DFT results

rSCAN predicts that rutile niobium dioxide (remark: doubtful: it includes the strain energy of another functional's geometry) has an energy relative to the I41/a structure of 47.56 meV/atom.